Computed values

Task: estimate the r²SCAN+rVV10 result for orthorhombic Ag<sub>2</sub>SnTe<sub>3</sub> (space group Cmc2<sub>1</sub>).
Answer: tellurium 5s band centre (filled states only, valence band top at zero) -11.45 eV, Te 5p orbital occupancy per atom 4.5 and tellurium 5p band centre (filled states only, valence band top at zero) -2.83 eV

Task: estimate the r2SCAN result for monoclinic CuInP<sub>2</sub>Sr (space group C2/m).
Answer: phosphorus 3p band centre (filled states only, valence band top at zero) -3.04 eV

Task: estimate the r²SCAN+rVV10 result for K2CdZrSe4 (space group P2/m).
Answer: selenium 4p band centre (filled states only, valence band top at zero) -2.24 eV

Task: estimate the r²SCAN+rVV10 result for BaIn2P2 (space group P21/m).
Answer: phosphorus 3p band centre (filled states only, valence band top at zero) -2.62 eV

Task: estimate the r2SCAN result for orthorhombic Ag<sub>2</sub>BiGaS<sub>4</sub> (space group Pmn2<sub>1</sub>).
Answer: gallium 4s band centre (filled states only, valence band top at zero) -8.16 eV, Ga 4p orbital occupancy per atom 1.7, S 3p orbital occupancy per atom 4.7 and sulfur 3p band centre (filled states only, valence band top at zero) -2.76 eV

Task: estimate the r²SCAN+rVV10 result for tetragonal PrRbTe<sub>4</sub> (space group P4/nbm).
Answer: tellurium 5p band centre (filled states only, valence band top at zero) -2.80 eV

Q: What does r²SCAN+rVV10 give for monoclinic Cl<sub>2</sub>IIn (space group C2/m)?
A: The chlorine 3p band centre (filled states only, valence band top at zero) is -2.23 eV.

Q: What does r²SCAN+rVV10 give for rhombohedral AsSbSeSn (space group R3m)?
A: The antimony 5p band centre (filled states only, valence band top at zero) is -2.84 eV, the As 4s orbital occupancy per atom is 1.8, the arsenic 4s band centre (filled states only, valence band top at zero) is -10.24 eV, the As 4p orbital occupancy per atom is 3.4, the arsenic 4p band centre (filled states only, valence band top at zero) is -2.69 eV and the Se 4p orbital occupancy per atom is 4.4.

Task: estimate the r²SCAN+rVV10 result for triclinic BaCl<sub>12</sub>Sb<sub>2</sub> (space group P1).
Answer: chlorine 3p band centre (filled states only, valence band top at zero) -1.79 eV

Q: What does r²SCAN+rVV10 give for orthorhombic Ce<sub>2</sub>CuRbTe<sub>4</sub> (space group Cmcm)?
A: The copper 3d band centre (filled states only, valence band top at zero) is -2.14 eV, the Te 5s orbital occupancy per atom is 1.7, the tellurium 5s band centre (filled states only, valence band top at zero) is -10.78 eV, the Te 5p orbital occupancy per atom is 4.7 and the tellurium 5p band centre (filled states only, valence band top at zero) is -2.39 eV.

Q: What does r²SCAN+rVV10 give for monoclinic Rb₃AsBr₆ (space group P2₁/c, No. 14)?
A: The bromine 4p band centre (filled states only, valence band top at zero) is -1.27 eV.

Q: What does r²SCAN+rVV10 give for Bi2Te3 (space group R-3c)?
A: The tellurium 5p band centre (filled states only, valence band top at zero) is -2.08 eV.

Task: estimate the r²SCAN+U+rVV10 result for monoclinic Cl<sub>6</sub>LiMn<sub>2</sub>Tl (space group C2/c).
Answer: chlorine 3p band centre (filled states only, valence band top at zero) -2.25 eV

Q: What does r²SCAN+rVV10 give for monoclinic Cs<sub>2</sub>Sc<sub>2</sub>Se<sub>6</sub>Ti (space group C2/m)?
A: The selenium 4p band centre (filled states only, valence band top at zero) is -2.27 eV.

Q: What does r²SCAN+rVV10 give for orthorhombic BaS<sub>4</sub>SnSr<sub>2</sub> (space group Imma)?
A: The sulfur 3p band centre (filled states only, valence band top at zero) is -1.78 eV.

Task: estimate the r²SCAN+U+rVV10 result for monoclinic Br<sub>6</sub>Co<sub>2</sub>RbTl (space group C2/c).
Answer: cobalt 3d band centre (filled states only, valence band top at zero) -3.97 eV, Br 4p orbital occupancy per atom 5.5 and bromine 4p band centre (filled states only, valence band top at zero) -2.26 eV

Q: What does r²SCAN+rVV10 give for monoclinic BaCuSe<sub>4</sub>Ta (space group P2<sub>1</sub>/m)?
A: The selenium 4p band centre (filled states only, valence band top at zero) is -2.97 eV.

Task: estimate the r²SCAN+rVV10 result for orthorhombic Cs₂AgAlAs₂ (space group Ibam, No. 72).
Answer: arsenic 4s band centre (filled states only, valence band top at zero) -10.16 eV, As 4p orbital occupancy per atom 4.3 and arsenic 4p band centre (filled states only, valence band top at zero) -2.07 eV

Q: What does r2SCAN give for monoclinic Ba<sub>2</sub>Cu<sub>5</sub>GdS<sub>6</sub> (space group C2/m)?
A: The copper 3d band centre (filled states only, valence band top at zero) is -2.17 eV, the S 3p orbital occupancy per atom is 5.1 and the sulfur 3p band centre (filled states only, valence band top at zero) is -3.58 eV.

Task: estimate the r²SCAN+rVV10 result for orthorhombic Cs<sub>3</sub>S<sub>4</sub>Sb (space group Pnma).
Answer: sulfur 3p band centre (filled states only, valence band top at zero) -1.00 eV

Q: What does r²SCAN+U give for trigonal CdCl<sub>6</sub>KPu (space group P-31c)?
A: The plutonium 5f band centre (filled states only, valence band top at zero) is -0.56 eV, the Cl 3p orbital occupancy per atom is 5.5 and the chlorine 3p band centre (filled states only, valence band top at zero) is -2.66 eV.

Q: What does r2SCAN give for LiZnInCl6 (space group P-31c)?
A: The chlorine 3p band centre (filled states only, valence band top at zero) is -1.39 eV.

Q: What does r²SCAN+rVV10 give for monoclinic MnNp<sub>2</sub>Rb<sub>2</sub>S<sub>6</sub> (space group C2/m)?
A: The neptunium 5f band centre (filled states only, valence band top at zero) is -0.88 eV, the S 3p orbital occupancy per atom is 4.7 and the sulfur 3p band centre (filled states only, valence band top at zero) is -2.26 eV.

Task: estimate the r²SCAN+rVV10 result for monoclinic Se<sub>4</sub>TeTl<sub>2</sub> (space group C2/m).
Answer: tellurium 5p band centre (filled states only, valence band top at zero) -3.12 eV, Se 4p orbital occupancy per atom 4.3 and selenium 4p band centre (filled states only, valence band top at zero) -2.95 eV